Within PBEsol on HSE06 geometries, the Cu–Sr complex (Cu$_\text{i}$–Sr$_\text{Hf}$) in baddeleyite-type HfO$_2$ (charge +2, spin 1/2, about C1 symmetry, nucleus: Cu with 4 O at 1.81 to 1.83 Å and 2 Hf at 2.58 to 2.59 Å, part of the defect, 3.7 Å from the atom with the most spin) (remark: transition-metal guests' couplings missed their lab check) is found to have an isotropic ⁶³Cu hyperfine coupling a of -0.92 MHz and an axial ⁶³Cu hyperfine coupling b (A∥ = a + 2b) of -0.40 MHz.
SiHF adsorbed on the Co/Si termination of CoSi$_2$(110) was studied in rev-vdW-DF2, where its net Bader charge on the adsorbate equals 0.12 e, its work function change on adsorption (one adsorbate per 1.21 nm²) equals 0.16 eV and its highest harmonic wavenumber of the adsorbate equals 2145 cm-1.
Within r²SCAN, Li on Al's site in YAl3N4 (space group Cm) (an ordered alloy, on the 2a site with 4 N neighbours at a mean 1.95 Å) (remark: this charge state isn't settled) is found to have a Bader charge of the Li atom (defect charge +2) of 0.87 e and a Bader charge of the Li atom (defect charge +1) of 0.87 e.
Within r²SCAN+rVV10, the etch step (*O)3Si(OH) + HF(g) + NH3(g) → (*O)2SiF(OH) + *OH + NH3(g) (HF breaking the Si-O back bond, with NH3 as the proton's relay) on amorphous SiO$_2$ surface with 1.4 free OH/nm² (at the Si that starts bonded to O at 1.62, O at 1.63, O at 1.65 and O at 1.66 Å, whose 1.66 Å bond breaks, 1.45 nm² cell) (remark: one patch of a glass that a learned potential made; one site of one small amorphous model; other bonds change too; the surface is metastable, as it has a lower form) is found to have a highest occupied level of the slab (after the step, with any gaseous product gone, relative to vacuum) of -7.49 eV, a lowest unoccupied level of the slab (after the step, with any gaseous product gone, relative to vacuum) of -1.76 eV and a change in the cell's outward dipole (after the step, with any gaseous product gone, from the surface before the step) of 0.09 e Å.
The reaction W-O + HCl → W-Cl + H-O of one molecule with one W-O bond in a-WO$_3$ (at one 1.81 Å bond picked as typical, with the attacked W bonded to 4 O, and the leaving O to 2 W at an angle of 124° to the bond, with the molecule beside it, before it reacts) was studied in r²SCAN+rVV10 (remark: a learned potential made the glass; its cells are open ones, with large voids), where its Bader charge of the attacked W equals 2.90 e, its Bader charge of the leaving O equals -1.08 e, its Bader charge of the molecule's Cl equals -0.37 e and its Bader charge of the transferred H equals 0.37 e.
Within PBEsol ΔSCF on r²SCAN+rVV10 geometries, a surface Zn atom (bonded to 3 O; 1.5 Å below the adsorbate-free surface's top heavy atom) beside intact adsorbed MoF6 on hydroxylated wurtzite ZnO(0001) (5.6 bridging OH/nm²) (coverage 0.92 per nm²) (remark: its lab check passed, but had no case like this; the slab has an unscreened polarization field; partly dissociated, with a bond stretched by over 18%; the slab's own field lowers the top's lines by roughly 0.2 eV against the substrate's; a bond of the surface opens) is found to have a core-level Zn 2p3/2 binding-energy shift (relative to the substrate's own line) of 0.95 eV.
the gas-phase dissociative ionization e⁻ + TeCl(OtBu) → Te(OtBu)⁺ + Cl + 2 e⁻ was studied in ωB97M-V//ωB97X-D3(BJ) (remark: not checked against measurements), where its thermochemical threshold energy at 0 K equals 10.69 eV.
Within RPBE//r²SCAN+rVV10, the removal of one surface atom as H2O(g) on surface-hydroxylated bixbyite Y$_2$O$_3$(111) (3.1 × 10¹⁴ bridging OH/cm²) after HCl uptake of 2.1 × 10¹⁴ cm⁻² (1.94 nm² cell) (remark: not checked against measurements; a rebuilt layer, which a real surface needn't reach; an upper bound) is found to have a removal energy (at the easiest site found, with any ligands taken from the surface) of 1.54 eV.
the surface reaction SiHCl$_3$_ads → SiCl$_3$_ads + H_ads on Ti$_5$Si$_3$(0001), Si/Ti termination was studied in rev-vdW-DF2 (remark: not checked against measurements; the program warned about an electronic state), where its reaction energy (each species adsorbed separately) equals -1.44 eV.
the reaction CH3CH2OH* → CH2CH2OH* + H* on Ru(0001) precovered with 1.3 hfac per nm² (1.59 nm² cell, hfac: hexafluoroacetylacetonate) was studied in harmonic transition-state theory on RPBE//rev-vdW-DF2, where its log10 of the forward rate constant in s⁻¹ (200 °C) equals 3.4, its log10 of the forward rate constant in s⁻¹ (300 °C) equals 4.9, its log10 of the forward rate constant in s⁻¹ (400 °C) equals 6.0 and its log10 of the backward rate constant in s⁻¹ (300 °C, per site at unit coverages) equals 6.9.
Within GGA-PBEsol, P atom adsorption on the (111) surface of Cu (space group Fm$\bar{3}$m) (unreconstructed, with the B step (close-packed, with a triangular microfacet), on the vicinal (332) surface with terraces 11.7 Å wide, one P per 7.6 Å of step, with P at the step, bonded to 1 Cu of the step's foot, 2 Cu of the step's edge and 2 Cu of the terrace) is found to have a height above the unrelaxed step edge of -0.29 Å, an offset from the unrelaxed step edge towards the lower terrace of 1.93 Å and a shortest P-Cu distance of 2.28 Å.
Within transition-state theory on RPBE with r²SCAN+rVV10's prefactor, a single Re adatom on W(100) (remark: the same calculation in r2SCAN+rVV10 missed its lab check on barriers) is found to have a rate per path of hopping in the second easiest direction (25 °C) of 5.7e-26 s⁻¹, a rate per path of hopping in the second easiest direction (100 °C) of 2.1e-18 s⁻¹, a rate per path of hopping in the second easiest direction (250 °C) of 9.3e-10 s⁻¹ and a rate per path of hopping in the second easiest direction (400 °C) of 5.7e-05 s⁻¹.